1. Si(100)-2×1 with both atoms of every dimer capped by a single H, reaction Si-H* + MgCp2 → Si-Mg(C5H5)* + CpH (ligand exchange on a hydrogen-ended surface), 1.18 nm² cell: RPBE//r²SCAN+rVV10 (remark: not checked against measurements) activation barrier (from the adsorbed state) 1.51 eV, transition-state energy (relative to the separated reactants) 1.87 eV, reverse barrier (from the adsorbed products) 0.76 eV, overall barrier (largest rise from any state to a later one, desorption included) 1.87 eV
2. hydroxylated α-cristobalite SiO2(101) with 4.9 single silanols per nm², reaction O-Mo(NtBu)2(NMe2)* + H → O-Mo(NtBu)2(NMeCH2)* + H2 (hydrogen abstraction by a radical; following O-H* + Mo(NtBu)2(NMe2)2 → O-Mo(NtBu)2(NMe2)* + HNMe2; the grafted Mo is bonded to one O of the surface), 1.63 nm² cell: r²SCAN+rVV10 (remark: not checked against measurements; no saddle was found) activation barrier (from the start of the path) 0.00 eV, overall barrier (largest rise from any state to a later one, desorption included) 0.05 eV